- Zr2FeIr2CuAl2 in P-4m2: r2SCAN Curie-Weiss temperature θCW -49 K, minimum spin-wave velocity 61 km s⁻¹
- Au1 Pd2 Te4 in #12: r2SCAN+rVV10 asymmetry parameter η of the Pd EFG tensor 0.29, Vzz(Au) 6.10 ×10²¹ V/m², asymmetry parameter η of the Au EFG tensor 0.75
- La7 Pd2 Zn1 in #127: r2SCAN magnetic moment 0.00 μB per atom
- interface of CdS1−xSex (x = 0.5625) with Cd0.125Mg0.875S0.25Te0.75 on GaSb(001): HSE06+SOC (remark: the hole barrier from the first layer into the second missed its lab check) VBO (CdS0.4375Se0.5625 − Cd0.125Mg0.875S0.25Te0.75) -0.316 eV
- Ca1 N1 P1 Sr2 in #123: HSE06+SOC intrinsic a-axis conductivity normalised by the relaxation time τ at 600 K 0.00013 ×10¹⁸ per Ω m s, intrinsic a-axis conductivity normalised by the relaxation time τ at 900 K 0.0072 ×10¹⁸ per Ω m s, intrinsic σ/τ along c at 600 K 6.5e-05 ×10¹⁸ per Ω m s, intrinsic σ/τ along c at 900 K 0.0041 ×10¹⁸ per Ω m s
- Au3 In2 Pt1 in #12: r2SCAN Vzz(Pt) -21.6 ×10²¹ V/m², asymmetry parameter η of the Pt EFG tensor 0.08
- Ca5Ge2P in I4/mcm: r2SCAN E_form -0.87 eV per atom
- Au1 Ga7 Sr2 in #99: r2SCAN Vzz(Au) -13.7 ×10²¹ V/m², asymmetry parameter η of the Au EFG tensor 0.00, magnitude of e²qQ/h at the Au site 182 MHz, highest-frequency Au NQR line 90.9 MHz
- amorphous Cu71Mo29: r2SCAN (remark: a learned potential made the glass) modulus of elasticity 90.386 GPa
- Hf1 Ni1 Pt1 Rh1 in #47: r2SCAN+SOC orbital moment μL of Rh for b-axis magnetisation 0.018 μ_B
- Cu2 Ir1 Ni1 in #12: r2SCAN Vzz(Ir) 6.41 ×10²¹ V/m², asymmetry parameter η of the Ir EFG tensor 0.73
- Ca3 O8 Ta2 in #15, electrons: HSE06+SOC (remark: The electrons are so heavy that they may hop rather than move in bands, which the calculation assumes) max. power factor/τ (T = 300 K) 9.7 ×10¹⁰ W/(m K² s), max. power factor/τ (T = 600 K) 12 ×10¹⁰ W/(m K² s), max. power factor/τ (T = 900 K) 12 ×10¹⁰ W/(m K² s)
- Y3Pt8Au in R3m: r2SCAN Vzz(Au) -1.36 ×10²¹ V/m², asymmetry parameter η of the Au EFG tensor 0.00, magnitude of e²qQ/h at the Au site 18.0 MHz, highest-frequency Au NQR line 8.98 MHz
- Ir2 Mg2 Rh1 Zn5 in #127: r2SCAN Vzz(Ir) -9.36 ×10²¹ V/m², asymmetry parameter η of the Ir EFG tensor 0.70, magnitude of e²qQ/h at the Ir site 185 MHz, highest-frequency Ir NQR line 99.6 MHz
- Sr2Ca5Ni2 in Cmce: r2SCAN magnitude of e²qQ/h at the Ni site 2.75 MHz, highest-frequency Ni NQR line 1.39 MHz
- As2 Cr1 Ni1 Sr1 in #119: r2SCAN+SOC mL(Cr) with spins along the c direction -0.008 μ_B, mL(As) with spins along the c direction 0.003 μ_B, orbital magnetic moment of chromium with spins along the a axis 0.000 μ_B, orbital magnetic moment of arsenic with spins along the a axis 0.005 μ_B
- L10 FeNi in #123: r2SCAN+SOC mL(Fe) with spins along the c direction 0.053 μ_B, m_orb(Fe) for M ∥ [110] 0.049 μ_B
- Ir2 Sc3 Y2 in #12, 193Ir Mössbauer spectrum: r2SCAN quadrupole splitting ΔEQ of Ir -3.65 mm/s, Vzz(Ir) -23.2 ×10²¹ V/m², asymmetry parameter η of the Ir EFG tensor 0.36
- Au2 Ca2 Sn3 in #12, 197Au Mössbauer spectrum: r2SCAN quadrupole splitting ΔEQ of Au 0.24 mm/s, Vzz(Au) 2.02 ×10²¹ V/m², asymmetry parameter η of the Au EFG tensor 0.95
- AlTi3S6 in P-1: r2SCAN shifted to the HSE06 gap real refractive index (589 nm) 1.79
- Hg1 O1 Se1 Tl4 in #11: r2SCAN+rVV10 Vzz(Hg) 6.60 ×10²¹ V/m², asymmetry parameter η of the Hg EFG tensor 0.63, magnitude of e²qQ/h at the Hg site 61.7 MHz, highest-frequency Hg NQR line 32.9 MHz
- Ir1 S4 V2 in #12: r2SCAN+SOC local orbital moment on Ir with [−0.03 1 0.51] as the spin quantisation axis -0.022 μ_B, local orbital moment on V with [−0.03 1 0.51] as the spin quantisation axis 0.005 μ_B, local orbital moment on Ir with [0.79 −0.27 1] as the spin quantisation axis -0.016 μ_B, local orbital moment on V with [0.79 −0.27 1] as the spin quantisation axis -0.003 μ_B
- α-PbO2-type SnO2 in Pbcn, N on O's site, in the growth that favours it most: r2SCAN with HSE06 band edges ΔEf(q = +2) with the Fermi energy at the VBM -0.04 eV
- Co1 Cu1 Sc2 Sn2 in #156: r2SCAN+SOC magnetocrystalline anisotropy K 0.16 MJ/m³, anisotropy energy E_ani 0.11 meV per magnetic atom